Formula & Space group & System & Theory & Remark & Result \\
\hline
Cd1 I6 K2 Sn1 & R3 & - & evGW0@r2SCAN & - & calculated smallest direct gap 3.070 eV \\
C1 Fe3 Li1 & Pm-3m & - & LDA & doubtful: it includes the strain energy of another functional's geometry & formation energy 0.07 eV per atom \\
As3 Li1 O8 & C2/m & - & MACE-MPA-0 (machine-learned potential) & - & formation energy -1.39 eV per atom \\
C20H14N2O8 & P-1 & at a pressure of 8 GPa & SevenNet-l3i5+D3(BJ) (machine-learned potential) & - & softest optical mode frequency at q = 0 (negative if unstable) 77.23 cm-1 \\
Mg2AgAlTe4 & I-42m & -1.5% biaxial strain in the (100) plane, other dimensions held & r2SCAN & - & calculated VBM–CBM gap 2.41 eV \\
C14 Cl8 S2 & P21/c & - & SevenNet-l3i5+D3(BJ) (machine-learned potential) & - & average volume per atom 16.9 Å3/atom \\
Sr3Pt & P6322 & - & HSE06 & doubtful: the average over energy may be far from the value at the Fermi level itself, and can even change the other way & near-Fermi-level density of states (DOS, window half-width ≈ 0.2 eV) 0.480 states/eV per atom \\
Ge2 Pt1 Ru1 Si2 & R-3m & - & HSE06 & doubtful: it includes the strain energy of another functional's geometry & formation energy -0.32 eV per atom \\